Computed values

At the DFT (PBEsol) level, CeNiAl3Si (space group Cm) shows an E_mix (ref. CeNiAl4 and CeNiSi4, both Cmcm) of -20.74 meV per atom.